{"compound": "Lu2Sc4Zn5Si", "space_group": "C2/m", "method": "MACE-MPA-0 (machine-learned potential)", "formation energy [eV atom⁻¹]": -0.4}
{"compound": "NaCaP", "space_group": "F-43m", "method": "DFT (LDA)", "remark": "doubtful: it includes the strain energy of another functional's geometry", "formation energy [eV atom⁻¹]": -0.9}
{"compound": "Zr6TiBi2", "space_group": "No. 189", "method": "AM05", "remark": "doubtful: it includes the strain energy of another functional's geometry", "formation energy [eV atom⁻¹]": -0.2}
{"compound": "NaAgTa2N4", "space_group": "No. 82", "method": "WC", "remark": "doubtful: it includes the strain energy of another functional's geometry", "formation energy [eV atom⁻¹]": -0.7}
{"compound": "Bi8Te3", "space_group": "No. 166", "method": "r2SCAN+rVV10", "formation energy [eV atom⁻¹]": -0.1}
{"compound": "Li2AgAsSeS3", "space_group": "No. 8", "method": "WC", "remark": "doubtful: it includes the strain energy of another functional's geometry", "formation energy [eV atom⁻¹]": -0.6}
{"compound": "V3S4", "space_group": "C2/m", "method": "DFT-PBEsol", "formation energy [eV atom⁻¹]": -1.1}
{"compound": "ordered SrAg2Te0.5S1.5", "space_group": "No. 38", "method": "DFT-PBEsol", "remark": "doubtful: it relaxed to a cell whose proportions differ from the given one's by over 8%", "formation energy [eV atom⁻¹]": -0.8}
{"compound": "CaMg3", "space_group": "No. 194", "method": "PET-OMAD-S (machine-learned potential)", "formation energy [eV atom⁻¹]": -0.1}
{"compound": "InGaS3", "space_group": "No. 169", "method": "PET-OMat-S (machine-learned potential)", "formation energy [eV atom⁻¹]": -0.6}
{"compound": "Hf4ZrSTe9", "space_group": "Cm", "system": "sheet, 1 layer", "method": "rVV10", "formation energy [eV atom⁻¹]": -0.7}
{"compound": "Ni2AgIn2", "space_group": "P3m1", "method": "DFT (LDA)", "remark": "doubtful: it includes the strain energy of another functional's geometry", "formation energy [eV atom⁻¹]": -0.1}
{"compound": "CuClI", "space_group": "No. 2", "method": "MS-PBEl", "remark": "doubtful: it includes the strain energy of another functional's geometry", "formation energy [eV atom⁻¹]": -0.3}
{"compound": "GaSn2As", "space_group": "No. 122", "method": "SevenNet-l3i5 (machine-learned potential)", "formation energy [eV atom⁻¹]": 0.1}
{"compound": "BaNiZnAs2", "space_group": "No. 119", "method": "DFT-HSE06", "remark": "doubtful: it includes the strain energy of another functional's geometry", "formation energy [eV atom⁻¹]": -0.7}
{"compound": "Ba3Mg2Zn", "space_group": "No. 123", "method": "MACE-MPA-0 (machine-learned potential)", "formation energy [eV atom⁻¹]": -0.1}
{"compound": "SrAu2ZnSn", "space_group": "I-4m2", "method": "PET-OMAD-S (machine-learned potential)", "formation energy [eV atom⁻¹]": -0.5}
{"compound": "ordered GaGeTe0.75S0.25", "space_group": "No. 6", "method": "rev-vdW-DF2", "formation energy [eV atom⁻¹]": -0.3}
{"compound": "V5Mo7", "space_group": "C2/m", "method": "r2SCAN+SOC", "remark": "doubtful: it includes the strain energy of another functional's geometry", "formation energy [eV atom⁻¹]": -0.1}
{"compound": "Ag6AsPO8", "space_group": "R3", "method": "MACE-MPA-0 (machine-learned potential)", "formation energy [eV atom⁻¹]": -1.0}
{"compound": "Y6AlSb2", "space_group": "No. 189", "method": "r2SCAN+SOC", "remark": "doubtful: it includes the strain energy of another functional's geometry", "formation energy [eV atom⁻¹]": -0.8}
{"compound": "In4Al4N2As3P3", "space_group": "No. 8", "method": "DFT-PBEsol", "formation energy [eV atom⁻¹]": -0.3}
{"compound": "Co2Al", "space_group": "Cmmm", "method": "r2SCAN-L", "remark": "doubtful: it includes the strain energy of another functional's geometry", "formation energy [eV atom⁻¹]": -0.3}
{"compound": "ordered Mg0.4Cd0.6Se0.3S0.1Te0.6", "space_group": "No. 5", "method": "DFT-r2SCAN", "formation energy [eV atom⁻¹]": -0.8}